DFT results

PET-MAD-S 1.6 (machine-learned potential) predicts that Al2CF2 (P-3m1) (remark: doubtful: the cell is unstable against strain in DFT) has a G_VRH of 29.60 GPa, a Young's modulus (Voigt–Reuss–Hill average) of 77.71 GPa, a C11 of 272.1 GPa, a C12 of 146.0 GPa, a C13 of 8.50 GPa and a C33 of 41.73 GPa. MACE-MPA-0 (machine-learned potential) gives Ti6Sc2O (P-3m1) a G_VRH of 41.28 GPa, a Young's modulus (Voigt–Reuss–Hill average) of 109.8 GPa, a C11 of 156.9 GPa, a C12 of 99.51 GPa, a C13 of 67.78 GPa and a C33 of 182.6 GPa.